First-principles data

At the PET-OMAD-S+D3(BJ) (machine-learned potential) level, CrMoO6 [Pm, No. 6] (remark: doubtful: the cell and its end members may not have kept one structure) shows an excess enthalpy over a mechanical mixture of Ama2 CrO3 and Ama2 MoO3 of 6.448 meV/atom.